According to r²SCAN, CsC9 (space group P6/mmm) has a density of 2.91 g/cm³, an energy above competing phases of 3 meV/atom, a cohesive energy of 6.99 eV/atom and a states at Fermi level of 0.20 per eV per atom. According to r2SCAN+rVV10, a (10-10)-oriented surface of ZnBe3Te4 (space group P3m1, #156) has a surface energy of 0.45 J/m2.